Computed values

In3AlB2P6 [Cm] by PBE => directional harmonic mean hole mass ⟨1/mh*⟩⁻¹ 0.224 m_e
MoWS2Se2 [P-6m2], (0001) biaxial strain, ε = -0.75% by LDA => directional harmonic mean hole mass ⟨1/mh*⟩⁻¹ 0.746 m_e
SnSi9 [Imm2] by mBJ => directional harmonic mean hole mass ⟨1/mh*⟩⁻¹ 0.315 m_e
indium gallium phosphide (In2GaP3) [P3m1], uniaxially strained by +1.5% along [0001], zero transverse strain by GLLB-SC => directional harmonic mean hole mass ⟨1/mh*⟩⁻¹ 0.196 m_e
cadmium indium aluminum oxide (CdInAlO4) [R3m], (11-20) biaxial strain, ε = +1.6% by PBEsol (remark: doubtful) => directional harmonic mean hole mass ⟨1/mh*⟩⁻¹ 2.405 m_e
InGa2AlAs4 [R3m], -3% uniaxial strain along [0001] by PBE (remark: doubtful: the gap is so narrow that the bands may be inverted) => directional harmonic mean hole mass ⟨1/mh*⟩⁻¹ 0.295 m_e
zinc lead oxide (ZnPb3O4) [P4mm], +1% [100] uniaxial strain by revPBE+D3(BJ) => directional harmonic mean hole mass ⟨1/mh*⟩⁻¹ 2.448 m_e, ΔE vs. the undeformed cell -0.039 meV/atom, uniaxial stress σ (positive in tension) 0.012 GPa
SnSi5Ge6 [C2], +2% [010] uniaxial strain by GFN1-xTB (tight binding) => directional harmonic mean hole mass ⟨1/mh*⟩⁻¹ 0.167 m_e, ΔE vs. the undeformed cell 2.158 meV/atom, uniaxial stress σ (positive in tension) 1.484 GPa
HfZr2SiO8 [Cm], on the lattice of HfZr2TiO8 by WC (remark: doubtful) => directional harmonic mean hole mass ⟨1/mh*⟩⁻¹ 7.227 m_e
SnGeBi4Te8, free-standing 2D crystal by PBEsol => directional harmonic mean hole mass ⟨1/mh*⟩⁻¹ 0.562 m_e
indium gallium aluminum arsenide (InGa2Al2As5) [Cm], +2% biaxial strain parallel to (001), zero out-of-plane strain by PBE (remark: doubtful: the gap is so narrow that the bands may be inverted) => directional harmonic mean hole mass ⟨1/mh*⟩⁻¹ 0.067 m_e
Al4InN5 [R-3m] by r2SCAN => directional harmonic mean hole mass ⟨1/mh*⟩⁻¹ 0.829 m_e
Hf2N2S [P6_3/mmc] by PBE => directional harmonic mean hole mass ⟨1/mh*⟩⁻¹ 0.435 m_e
Sn5Ge3O8 [Imm2], (001) biaxial strain, ε = +2.25% by r2SCAN (remark: doubtful) => directional harmonic mean hole mass ⟨1/mh*⟩⁻¹ 1.468 m_e
lead tantalum oxide (Pb4Ta2O9) [P-3m1] by PBE => directional harmonic mean hole mass ⟨1/mh*⟩⁻¹ 1.512 m_e
SnSi3O8 [Immm] by PBE => directional harmonic mean hole mass ⟨1/mh*⟩⁻¹ 1.397 m_e, energy relative to the ordered Cmmm structure 7.993 meV/atom
scandium gallium nitride (ScGaN2) [P3m1], cell parameters taken from InGaN2 by PBEsol+SOC (remark: doubtful) => directional harmonic mean hole mass ⟨1/mh*⟩⁻¹ 0.873 m_e
Sr3ZrHfTiO9 [Amm2] by r2SCAN => directional harmonic mean hole mass ⟨1/mh*⟩⁻¹ 1.427 m_e
Si5GeN8 [Pm], -1.2% [010] uniaxial strain by LDA => directional harmonic mean hole mass ⟨1/mh*⟩⁻¹ 1.087 m_e
barium lead tin oxide (Ba2PbSn3O9) [P4/mmm] by mBJ (remark: doubtful) => directional harmonic mean hole mass ⟨1/mh*⟩⁻¹ 1.816 m_e
BaPbHfZrO6 [Pmmm], +2% [010] uniaxial strain by PBE (remark: doubtful) => directional harmonic mean hole mass ⟨1/mh*⟩⁻¹ 1.544 m_e
GeC [P3m1], (0001) biaxial strain, ε = -1.5% by PBEsol+D3(BJ) => directional harmonic mean hole mass ⟨1/mh*⟩⁻¹ 0.458 m_e, ΔE vs. the undeformed cell 8.768 meV/atom, average of the two in-plane principal stresses (tension taken as positive) -8.027 GPa
Th2N2BrCl [P2_1/m], (001) biaxial strain, ε = +1.5% by r2SCAN (remark: doubtful) => directional harmonic mean hole mass ⟨1/mh*⟩⁻¹ 1.149 m_e
Ga2BP3 [Imm2], +3% biaxial strain parallel to (001), zero out-of-plane strain by PBEsol+D3(BJ) => directional harmonic mean hole mass ⟨1/mh*⟩⁻¹ 0.228 m_e